DFT results

GaSb (F-43m), recoiling Ga atom, bonded to 4 Sb, 144-atom cell at 0 K, kicked along [0.34 0.92 -1], 49° from pointing at a bonded neighbour, on a line that passes 1.1 Å from the Ga atom 4.2 Å ahead, one trajectory after a recoil of 6.91 eV / r²SCAN molecular dynamics / E_pot(t = 5.19 fs) − E_pot(perfect crystal) 0.18 eV / E_pot(t = 7.79 fs) − E_pot(perfect crystal) 0.37 eV / E_pot(t = 13.14 fs) − E_pot(perfect crystal) 0.91 eV / E_pot(t = 18.74 fs) − E_pot(perfect crystal) 1.52 eV / E_pot(t = 27.8 fs) − E_pot(perfect crystal) 2.14 eV / E_pot(t = 40.91 fs) − E_pot(perfect crystal) 2.32 eV
amorphous SiBCN with 8% H (modelled as Si28B24N54C8H10), reaction B-C + HBr → B-Br + H-C of one molecule with one B-C bond, at one 1.61 Å bond picked for a low transition state and for a low product, with the attacked B bonded to 2 N and 1 C, and the leaving C to 4 B at angles of 109°, 111° and 118° to the bond / r²SCAN+rVV10 (remark: the glass is a bond-switching model; this glass's gap and easiest reactions may be those of defects) / calculated gamma-point energy gap of the simulation cell before exposure to the molecule 2.25 eV / calculated zone-center band gap of the supercell with the intact molecule next to the reaction site 2.25 eV / calculated band gap E_g at Γ for the transition structure 2.27 eV / calculated band gap E_g of the simulation cell (Γ point, product) 2.33 eV